## HfVSi2C4 (space group P3m1)
DFT (r2SCAN) results
calculated band gap: 0.00 eV

## RbKAg2Se2 (space group P4mm)
DFT (r2SCAN) results
density: 5.050 g/cm³
mean distance to the nearest neighbour: 2.997 Å
lattice constant a: 4.570 Å
lattice constant c: 7.845 Å
mean distance from the Ag site to its 4 nearest neighbours: 2.807 Å

## tetragonal NbAlN$_{2}$ (space group No. 141)
DFT (PBEsol) results
remark: without LO-TO splitting
top optical phonon: 678 cm-1

## tetragonal Sc$_{2}$RuNi (space group No. 123)
AM05 results
remark: doubtful
density of states within about 0.2 eV of the Fermi level: 0.416 states/eV per atom
mean Fermi velocity: 3.835 10⁵ m/s

## tetragonal Sr$_{3}$V$_{2}$O$_{6}$ (space group No. 139)
DFT (PBEsol) results
remark: doubtful
energy of formation: -2.68 eV/atom

## cubic Cd$_{3}$GeN (space group No. 221)
PET-MAD-S 1.6 (machine-learned potential) results
remark: without LO-TO splitting
top optical phonon: 416 cm-1

## tetragonal V$_{5}$Mo$_{2}$ (space group No. 139)
PET-OMAD-S (machine-learned potential) results
energy of formation: -0.08 eV/atom

## CaMgBiCl (space group R-3m)
rev-vdW-DF2 results
volume: 28.0 Å³/atom